* ordered Mg₁.₅Zn₁.₅La(11-20) slab [R3m, No. 160], 10.0 Å thick layer: SG4 work function Φ 3.31 eV
* Fe₄CoPt₃(100) slab [I4/mmm, No. 139], 9.4 Å thick layer: HSE (remark: doubtful: the cells may be in different spin or electronic states, so their differences needn't come from the stated change) work function Φ 4.49 eV
* Sc₆RhAs₂(10-10) slab [P-62m, No. 189], 6.3 Å thick layer: TM work function Φ 3.19 eV
* Hf₂GaN(11-20) slab [R3m, No. 160], 6.3 Å thick layer: GGA-PBEsol work function Φ 3.36 eV
* Hf₂PSe₂ [R-3m, No. 166], 2D slab, 3 monolayers: DFT-LDA (remark: doubtful) work function Φ 5.52 eV
* Mg₂Ir₃Sb(10-10) slab [P-3m1, No. 164], 3.8 Å thick layer: rev-vdW-DF2 work function Φ 4.32 eV
* Pt4NiAg [P4/mmm], (110) surface, 5.8 Å film: GGA-PBEsol work function Φ 5.41 eV
* AuAg₃(010) slab [C2/m, No. 12], 5.7 Å thick layer: r²SCAN work function Φ 4.23 eV
* Ag₂ClF₂(001) slab [Fddd, No. 70], 4.7 Å thick layer: GGA-PBEsol work function Φ 6.48 eV
* Ca₂Ag(100) slab [I4/mcm, No. 140], 14.8 Å thick layer: r²SCAN work function Φ 2.55 eV
* Hf₂RuZn(110) slab [P4/mmm, No. 123], 9.1 Å thick layer: HSE work function Φ 4.30 eV
* MnPd₈(110) slab [I4/mmm, No. 139], 11.6 Å thick layer: r²SCAN (remark: doubtful) work function Φ 4.95 eV